DFT results

Compound & Space group & Functional & Remark & net magnetic moment μ [μB/atom] \\
\hline
MoSn3O6 & P2_1 & r²SCAN+rVV10 & - & 0.0 \\
Rh2GaFeCu2O7 & R3m & r²SCAN+U & the magnetic order is undecided & 0.0 \\
Pt2SnVSe6 & P3m1 & r²SCAN+rVV10 & the magnetic order is undecided & 0.1 \\
Cd2Nb2O7 & Fd-3m & DFT-r2SCAN & - & 0.0 \\
Rh3SbTe5 & Pmn2_1 & r²SCAN+rVV10 & - & 0.0 \\
Ni3MoAs3 & P1 & r²SCAN+rVV10 & - & 0.0 \\
PdFeSbO5 & Imma & r²SCAN+U+rVV10 & - & 0.0 \\
HfFeMnN3 & Pmm2 & DFT-r2SCAN & the magnetic order is undecided & 0.4 \\
Zn2Ca3O5 & Pmn2_1 & DFT-r2SCAN & - & 0.0 \\
Mn2SiO6 & Pbcn & DFT-HSE06 & - & 0.0 \\
Au2CaSrAs2 & P6_3/mmc & DFT-r2SCAN & - & 0.0 \\
Sn2NiCo3 & P-3 & DFT-r2SCAN & the magnetic order is undecided & 0.9 \\
CoMgSb2 & P3 & r²SCAN+rVV10 & the magnetic order is undecided & 0.2 \\
MoRuScO6 & P2_1/c & DFT-r2SCAN & the magnetic order is undecided & 0.1 \\
Al2BeLiSb3 & P6_3 & DFT-r2SCAN & - & 0.0 \\
ZrRuP2 & Pnma & r²SCAN+rVV10 & - & 0.0 \\
La3O4F & R-3m & DFT-r2SCAN & - & 0.0 \\
Mn4MoC2 & C2/c & DFT-r2SCAN & - & 0.1 \\
MnFe2Pt & P4/mmm & DFT-r2SCAN & - & 2.6 \\
Sc2CaO3 & P-3m1 & DFT-r2SCAN & - & 0.0 \\
BaMo2O7 (barium dimolybdate) & Cmc2_1 & DFT-r2SCAN & - & 0.0 \\
Hf3YN5 & P6_3/mmc & DFT-r2SCAN & - & 0.0 \\
IrAsO5 & P2_12_12_1 & r²SCAN+rVV10 & - & 0.0 \\
RuBi2O7 & Cmcm & r²SCAN+rVV10 & - & 0.0 \\
In4B & R-3m & DFT-r2SCAN & - & 0.0 \\
NiSc & Cmcm & DFT-r2SCAN & - & 0.0 \\
Au2AgGa & I-4 & DFT-PBEsol & - & 0.0 \\
Bi2Ag2O3 & C2 & r²SCAN+rVV10 & - & 0.0 \\
RuCoY & Imma & DFT-r2SCAN & - & 0.0 \\
TlNaBr4 & P2_1/c & r²SCAN+rVV10 & - & 0.0 \\
Li3O & Pmmn & DFT-r2SCAN & - & 0.0 \\
Ru3U2CoMg3SbO20 & Cmm2 & DFT-r2SCAN & the magnetic order is undecided & 0.1 \\